r²SCAN ΔSCF on r²SCAN+rVV10 geometries run on bare Rh(111), surface Rh atom (bonded to 9 Rh, and to O and C of the adsorbate; level with the adsorbate-free surface's top heavy atom) beside reacted W(CO)6 (split into C4O4W (on Rh) and 2 × CO (on Rh)), coverage 1.01 per nm² (remark: its lab check passed, but had no case like this; other products may be lower) finished: core-level Rh 3d5/2 binding energy (from the Fermi level, calibrated to one measured line) = 307.11 eV, core-level Rh 3d5/2 binding-energy shift (relative to the substrate's own line) = -0.11 eV, initial-state part of the Rh 3d5/2 shift (relative to the substrate's own line) = -0.21 eV, final-state (screening) part of the Rh 3d5/2 shift (relative to the substrate's own line) = 0.10 eV